## gas-phase dissociative electron attachment e⁻ + SiMe2(OEt)2 → SiMe2(OEt)⁻ + OEt
PBE0-D3(BJ)//ωB97X-D3(BJ) results
remark: not checked against measurements; a structure keeps a stray imaginary mode
thermochemical threshold energy at 0 K: 4.02 eV

## interstitial hydrogen in amorphous indium gallium oxide (In:Ga = 1:2), realization no. 1 of the 180-atom cell
HSE06 (relaxed in HSE06) + transition-state theory with r²SCAN prefactors results
remark: a learned potential made the glass; the activation energy is too high, to judge by measurements; the highest saddle's energy is only estimated
activation energy of the defect's diffusivity (charge +1, 100 to 400 °C): 1.44 eV
log10 of the diffusivity's Arrhenius prefactor in cm²/s (charge +1, 100 to 400 °C): -1.1

## Ba-doped polar orthorhombic Hf₀.₅Zr₀.₅O₂ (Pca2₁) with Ba on 3.12% of cation sites and charge-compensating vacancies on 1.56% of O sites, (111) layer strained biaxially by -2%, random alloy modelled by a single Zr₁₆Hf₁₅BaO₆₃ SQS, no domain walls, long axis as 1 and polarization direction as 3, fluorite taken as the nonpolar reference
r²SCAN+rVV10 results
remark: not checked against measurements
piezoelectric constant d33,f of a clamped film (along its normal): -3.84 pm/V

## amorphous InGaZnO4, Ga atom (bonded to 4 O; 2.38 Å from the defect) at interstitial H (charge -1; as a hydroxyl; nearest metals Zn at 2.2 Å, Ga at 2.4 Å, Ga at 2.6 Å, In at 2.7 Å and Ga at 3.1 Å)
r2SCAN results
remark: not checked against measurements; a learned potential made the glass; the structure isn't a minimum in HSE06; metals trap two of the electrons, and in HSE06 such forms are almost never as stable as charge +1; includes a lasting rearrangement of the glass; without the cell's charged background, about 0.2 eV higher per unit of positive charge; with the core hole its sign may differ
initial-state Ga 1s binding-energy shift (relative to its element's mean in the defect-free film): -0.06 eV
initial-state Ga 1s binding-energy shift (relative to the same atom without the defect): 0.12 eV